First-principles data

With RPBE//rev-vdW-DF2, we obtain for the reaction Ru(acac)3* → Ru(CH3C(O)CHC(CH2)O)(acac)2* + H* on Ru(10-15) precovered with 5.9 O per nm² (1.69 nm² cell, acac: acetylacetonate) (remark: the layer rearranges into a higher form than its reference, and a lower one may exist; the search may have missed a lower arrangement of the layer) an E_TS relative to the gas-phase reactant of 2.26 eV and a difference in gas-referenced transition-state energy between the covered and clean surfaces (covered − clean) of 2.97 eV. Calculations on the reaction Mo(CH2CHCH2)Cp(CO)2* → Mo(CH2CHCH2)(CO)2* + (Cp)* on Mo(110) precovered with 9.1 NH per nm² (supercell area of 1.75 nm²) with RPBE//rev-vdW-DF2 (remark: the layer has a lower arrangement that the search missed; the layer rearranges into a higher form than its reference, and a lower one may exist; a lower path may have been missed; DFT didn't follow the whole path) yield an E_TS relative to the gas-phase reactant of 3.13 eV. With r2SCAN+rVV10//rev-vdW-DF2, we obtain for the reaction Rh(C2H4)2(Cp)* → Rh(C2H4)2* + (Cp)* on Rh(211) precovered with 7.9 O per nm² (supercell area of 1.78 nm²) (remark: the same calculation in rev-vdW-DF2 missed its lab check on clean surfaces' barriers; the layer rearranges into a higher form than its reference, and a lower one may exist; only an estimate, as no saddle converged; the slab's lower magnetic state isn't used; the top lies below the separated reactants or products) an E_TS relative to the gas-phase reactant of -1.78 eV. With rev-vdW-DF2, we obtain for the reaction HCOOH* → HCOO* + H* on Ir(111) precovered with 1.9 (Cp) per nm² (1.61 nm² cell) (remark: this method missed its lab check on clean surfaces' barriers; the layer has a lower arrangement that the search missed; any barrier to entering the layer is left out) an E_TS relative to the gas-phase reactant of -0.44 eV.